We ran PBEsol on CsRbV2N4 (cesium rubidium vanadium nitride) (space group F-43m) and found that its aggregate compressional wave velocity VP is 6.109 km/s, its polycrystalline shear wave velocity is 3.023 km/s and its Debye temperature from elastic constants is 388.7 K.
We ran PBEsol on the (010) surface of RbC (space group Pnma) (11.7 Å film) and found that its ionization potential (IP) is 3.07 eV.
We ran r²SCAN+rVV10 on Fe substituting for Pd in PdSiS3 (space group C2/m) (1 in 6) (remark: doubtful) and found that its unit-cell parameter a is 13.76 Å, its lattice constant c is 9.103 Å, its average distance from the dopant site to its 4 nearest neighbors is 2.398 Å and its change in average atomic volume is 0.578 %.
We ran r²SCAN+SOC on a (001) slab of Nb4O5 (niobium oxide) (space group P42/nmc) (4.8 Å thick film) and found that its work function φ is 4.20 eV.
We ran r²SCAN+D3(BJ) on HfSeTe (space group Pm) and found that its density of states N(E) averaged over approximately EF ± 0.4 eV is 0.114 states/eV per atom.
When Ta2HfSiGe (space group Pmc21) is calculated with PBEsol, the formation energy is -0.60 eV per atom.
When Va_Cu⁰ in LaCu2GaGe (lanthanum copper gallium germanide) (space group I4mm) (supercell of 25 atoms) is calculated with r2SCAN, the density of states N(E) averaged over approximately EF ± 0.4 eV is 0.401 states/eV per atom.
We ran PBEsol on intermetallic SrIrIn2Ga2 (space group Pmma) and found that its density of states N(E) averaged over approximately EF ± 0.4 eV is 0.286 states/eV per atom.
When Al_Tl in HCuTlSeO5 (space group P21/m) (1 out of 4) is calculated with rVV10 (remark: not the ground state), the average distance from the dopant site to its 8 nearest neighbors is 2.333 Å and the change in average atomic volume is 5.975 %.
When a (100) slab of intermetallic MoRh2 (space group Pnma) (7.1 Å thick film) is calculated with BEEF-vdW (remark: doubtful: it includes the strain energy of another functional's geometry), the surface energy σ is 2.59 J m⁻².
When the (100) surface of Al2MnWO8 (space group Cmmm) (9.3 Å film) is calculated with HISS, the magnetization M is 0.25 Bohr magnetons per atom.
We ran BLYP on a (100) slab of LaCuCoP2 (lanthanum copper cobalt phosphide) (space group I-4m2) (5.9 Å thick film) (remark: doubtful: it includes the strain energy of another functional's geometry) and found that its surface energy σ is 0.89 J m⁻².
We ran PBEsol on NaHgPbSb (space group F-43m) and found that its formation energy is -0.18 eV per atom.
When the (11-20) surface of Mo2AlC (space group R3m) (7.5 Å film) is calculated with r²SCAN+SOC, the surface energy σ is 2.52 J m⁻².
When the (101) surface of AgZn4 (space group I4/mmm) (8.2 Å film) is calculated with HSE06, the calculated bandgap energy is 0.00 eV.
We ran r2SCAN on TaMo2B2 (space group P4/mbm) and found that its atomic volume is 11.8 Å^3/atom.
When the (101) surface of Ti5Sb3 (space group I4/mcm) (9.6 Å film) is calculated with HSE06, the work function φ is 4.09 eV.
When Sc_Zr (next to 2 Ni and 10 Si) in Zr2NiSi3 (zirconium nickel silicide) (space group Fmmm) (1 out of 8) is calculated with optB86b-vdW, the density of states N(E) averaged over approximately EF ± 0.4 eV is 0.317 states/eV per atom.
We ran HSE06 on a neutral Ge vacancy in Ca3RhGa3Ge2 (space group P-62m) (27-atom cell) and found that its density of states N(E) averaged over approximately EF ± 0.4 eV is 0.393 states/eV per atom.
When In substituting for Zn in Y5Zn2Bi (space group I4/mcm) (1 in 8) is calculated with PBEsol, the substitution energy E_sub is -0.35 eV.
We ran HSE06 on the (110) surface of Cs2NaTiBr6 (space group Fm-3m) (11.5 Å film) and found that its magnetization M is 0.10 Bohr magnetons per atom.
We ran MACE-MPA-0 (machine-learned potential) on AgCuB2S4 (space group I-4) and found that its polycrystalline shear wave velocity is 2.747 km/s and its Debye temperature from elastic constants is 370.4 K.
We ran OFR2 on Va_Zr⁰ in intermetallic Mg3ZrIr4 (space group P4/mmm) (supercell of 32 atoms) and found that its density of states N(E) averaged over approximately EF ± 0.4 eV is 0.564 states/eV per atom.
We ran PBEsol on the (10-10) surface of CoV (space group P63/mmc) (12.2 Å film) and found that its surface energy σ is 3.17 J m⁻².